tetragonal Cs2AlH5 in P4/mmm; SevenNet-0 (machine-learned potential); average volume per atom 21.0 Å³/atom
trigonal diiron silicide in P-3m1, +1.5% shear deformation between [0001] and [11-20]; HSE12s; net magnetization 1.88 μ_B/atom
monoclinic BeCdSe2 in Cm, -2.25% biaxial (010) strain at constant perpendicular cell length; DFT-r2SCAN; average distance from each atom to its closest neighbor 2.304 Å; shortest center-to-vertex distance in the Cd coordination polyhedron 2.590 Å; distance from cadmium to the furthest atom in its first coordination sphere 2.606 Å
orthorhombic AlMo5 in Cmmm; DFT-PBEsol; θ_D from elastic constants 436.2 K
Pt2CuAl in P4/mmm; DFT-r2SCAN (remark: without LO-TO splitting); highest-frequency Γ mode without LO–TO splitting 254 cm-1
tetragonal Pd5Ag in P4/mmm; DFT-r2SCAN; bulk resistivity at room temperature 12.7 micro-ohm cm
MoPt2Cu in P4/mmm; TPSS (remark: doubtful: it includes the strain energy of another functional's geometry); E_form -0.29 eV/atom
trigonal Hg4Se3Te in P3m1; PET-MAD-S 1.6 (machine-learned potential); Hill-averaged shear modulus G_H 11.95 GPa; VRH-averaged elastic modulus E 32.86 GPa; c11 60.49 GPa; c12 38.61 GPa; c13 30.11 GPa; c33 76.46 GPa
orthorhombic Sr2ZnO3 in Immm; DFT-r2SCAN (remark: doubtful); m_h* (harmonic average over directions) 1.039 m_e
orthorhombic Ag4Cd2InGa in Cmmm; PET-OMat-S (machine-learned potential) (remark: without LO-TO splitting); highest-frequency Γ mode without LO–TO splitting 147 cm-1
monoclinic HfTiGe2 in P2/m; PBEsol+DMFT; largest persistent d-electron local moment in the paramagnet 0.122 μ_B; maximum short-time (τ = 0) d-shell moment 1.598 μ_B; m*/m_band 1.104
rhombohedral La2ZnAl3 in R-3m; DFT-PBEsol; average volume per atom 21.3 Å³/atom